First-principles data

Within r2SCAN, Al at the Σ5 (001) twist grain boundary in fcc Rh (one solute atom per 0.72 nm²) (remark: this method missed its lab check) is found to have a segregation energy from a substitutional site in bulk Rh (negative if bound) (most stable site) of -0.13 eV.